First-principles data

| Compound | Space group | Functional | Result |
|---|---|---|---|
| Ni2GeF8 | C2/m | r²SCAN+U | calculated bandgap energy 4.93 eV |
| cesium cadmium palladium fluoride CsCdPdF6 | Imma | r²SCAN | DOS effective mass md* of the conduction band 4.1 m_e; NC (300 K) 2.1e+20 cm⁻³; separation between the lowest conduction band and the next one of the same spin 0.25 eV; effective hole mass 0.60 m_e; hole density-of-states effective mass 2.2 m_e; NV (300 K) 7.9e+19 cm⁻³ |